According to PET-OMAD-S (machine-learned potential), In4Bi3PS4 in No. 8 has an average volume per atom of 26.9 Å^3/atom. At the MACE-MPA-0 (machine-learned potential) level, BeZnSi2As4 in P1 shows a bulk modulus K of 75 GPa. At the r²SCAN level, Cu4ZnCdSi2S4Se4 in No. 1 (+0.5% uniaxial strain along [010]) shows an electron effective mass of 0.17 m0. According to AM05, Li4CuBr5 in No. 160 (+2% uniaxial strain along [11-20], other dimensions held) has a harmonic average of the effective mass of holes over crystal directions of 1.363 m0. At the PBEsol level, Ta2V2CrRh in No. 10 shows a theoretical band gap of 0.00 eV. At the TASK level, PbHgSeTe in No. 99 (on the lattice of PbSnSeTe) shows a D(E) averaged from about 0.2 eV below to about 0.2 eV above EF of 0.552 states/eV per atom. According to Stillinger-Weber (force field), Cd4Hg2S5Se in No. 156 has a bulk modulus K of 61 GPa. At the LDA level, Zr4GeC2Se in P-6m2 (remark: doubtful: it includes the strain energy of another functional's geometry) shows a heat of formation of -1.11 eV atom⁻¹. At the PBEsol level, PtPd2In in No. 123 shows an average volume per atom of 15.7 Å^3/atom. At the PBE0 level, Sr2ScTaO6 in P4/mmm shows a theoretical lowest direct bandgap of 3.572 eV. According to PBEsol, BeZnSeTe in Pmm2 (-3% biaxial strain in the (010) plane, other dimensions held) (remark: doubtful) has a static εr of 9.5. According to MACE-MPA-0 (machine-learned potential), Y2Ru3RhB4C2 in No. 21 has a G_Hill of 44.91 GPa, a Hill Young's modulus EH of 125.2 GPa, a Hill-averaged Poisson ratio of 0.394, a longitudinal sound velocity vl (polycrystalline) of 5.921 km s⁻¹, a polycrystalline transverse sound velocity of 2.479 km s⁻¹ and an elastic Debye temperature θD of 361.4 K. According to r²SCAN, Zr12In2BiSb in No. 202 has an average volume per atom of 22.6 Å^3/atom. According to MACE-MPA-0 (machine-learned potential), Mg2SiGeO6 in No. 12 has an average volume per atom of 8.9 Å^3/atom. According to LDA, Ag3GeS4 in No. 31 (+2% uniaxial strain along [001]) has a D(E) averaged from about 0.4 eV below to about 0.4 eV above EF of 0.584 states/eV per atom. According to AM05, LiSc2BiO6 in No. 146 (remark: doubtful) has a harmonic average of the effective mass of holes over crystal directions of 2.021 m0.